Task: estimate the GGA-PBEsol result for RbGaH (space group C2/m).
Answer: volume per atom 23.3 A^3/atom

Q: What does MACE-MPA-0 (machine-learned potential) give for Ti2Pt3Zn (space group C2/m)?
A: The volume per atom is 15.3 A^3/atom.